Cu3Au-type MnPt$_{3}$, Pd$_{\mathrm{Mn}}$ defect, 1/8 substitution by LDA => electronic DOS in a window of about ±0.4 eV centered on the Fermi energy 1.062 states/eV per atom, spin polarisation in the vicinity of the Fermi level 26.76 %, total spin moment m$_{s}$ of the cell 29.06 μ_B, max. atomic spin moment m$_{s}$ 3.670 μ_B
Ni$_{3}$Sc$_{2}$Y(110) surface in P4/mmm, 4.5 Å thick by r²SCAN => average nearest-neighbour interatomic distance 2.480 Å, vertical distance between the film's topmost and bottommost nuclei 2.604 Å, minimum nearest-neighbour distance 2.426 Å
Sb$_{8}$Se$_{2}$Te in C2/m by r2SCAN-L (remark: doubtful: it includes the strain energy of another functional's geometry) => energy relative to the composition-weighted average of Sb$_{8}$Te$_{3}$ and Sb$_{8}$Se$_{3}$ in their R$\bar{3}$m forms 8.161 meV per atom
La$_{2}$MgPt$_{3}$Sn$_{4}$ in P$\bar{4}$m2 by r²SCAN => lattice parameter a 4.511 Å, c-axis lattice parameter 11.42 Å
Hf$_{2}$S$_{8}$TaZr in C2/m, isolated sheet, 2-layer stack by HISS+SOC => electronic DOS in a window of about ±0.2 eV centered on the Fermi energy 0.347 states/eV per atom
BaInAs in Pnma by r²SCAN => formation energy per atom -1.02 eV atom⁻¹
Y3RhPd2InSn2 in Amm2, (010) surface, 6.6 Å film by HSE => calculated electronic band gap 0.00 eV
ClI$_{2}$Li$_{2}$Tl in I$\bar{4}$2m by r²SCAN => formation energy per atom -1.41 eV atom⁻¹
As$_{3}$BaGe$_{7}$P$_{9}$ in P1 by r²SCAN (remark: doubtful) => average electron effective mass 0.59 m₀
Co2AuSi4 in R-3m, Cd substituting for Au, 1 in 4 by r²SCAN => electronic DOS in a window of about ±0.4 eV centered on the Fermi energy 0.352 states/eV per atom
NbRu2Al in Fm-3m by GGA-PBEsol => electronic DOS in a window of about ±0.4 eV centered on the Fermi energy 0.126 states/eV per atom
Co$_{2}$Ni(001) surface in I4$_{1}$/amd, 15.5 Å thick by BEEF-vdW (remark: doubtful) => spin polarisation in the vicinity of the Fermi level -79.66 %
BSe, C substituting for B in a sheet, 1 in 32 by r²SCAN (remark: doubtful) => conduction band minimum below the vacuum level 3.25 eV
Ca$_{2}$HfSb$_{4}$Zr in P2/m, neutral v$_{\mathrm{Ca}}$ defect (site 1 of 2), 32 atoms per supercell, pure elements as reference by HSE (remark: doubtful: it includes the strain energy of another functional's geometry) => energy of formation 3.42 eV
CrN in I4/m, (100) surface, 11.2 Å film by GGA-PBEsol => electronic DOS in a window of about ±0.2 eV centered on the Fermi energy 0.644 states/eV per atom, spin polarisation in the vicinity of the Fermi level -2.43 %, max. atomic spin moment m$_{s}$ 1.667 μ_B
C$_{2}$GeInTi$_{4}$(11$\bar{2}$0) surface in P$\bar{6}$m2, 6.2 Å thick by r²SCAN => surface energy per unit area 2.35 J/m^2
Au$_{4}$Ba$_{3}$ in Immm by HSE => calculated electronic band gap 0.00 eV
AsAuC$_{2}$Ti$_{4}$(11$\bar{2}$0) surface in P$\bar{6}$m2, 6.2 Å thick by r2SCAN+SOC => electronic DOS in a window of about ±0.2 eV centered on the Fermi energy 0.561 states/eV per atom
GaBP2 in P-4m2, Si substituting for B, 12.5% Si by r²SCAN => lattice parameter a 3.529 Å, c-axis lattice parameter 5.139 Å, average distance from the impurity site to the 4 nearest atoms 2.279 Å, relative change in volume per atom 2.295 %
AsInS$_{4}$ in I$\bar{4}$, Zn$_{\mathrm{In}}$ defect, 1/5 substitution by r²SCAN (remark: doubtful: the moment doesn't fit the electron count, so bands are partly filled on this k-mesh) => calculated max. energy gap near E$_{F}$ 2.175 eV, calculated E$_{gap}$ (HOMO-LUMO) 0.000 eV
Fe$_{7}$Mn(100) surface in I4/mmm, 5.9 Å thick by HISS => net spin moment 3.07 Bohr magnetons per atom
RuV$_{8}$(110) surface in I4/mmm, 6.3 Å thick by r²SCAN => surface energy per unit area 3.02 J/m^2
Ba$_{3}$PdSr$_{2}$ in Immm by PET-OMat-S (machine-learned potential) => formation energy per atom -0.21 eV atom⁻¹
Ba$_{4}$CuIrZn$_{2}$(11$\bar{2}$0) surface in P$\bar{6}$m2, 6.6 Å thick by GAM => electronic DOS in a window of about ±0.2 eV centered on the Fermi energy 0.841 states/eV per atom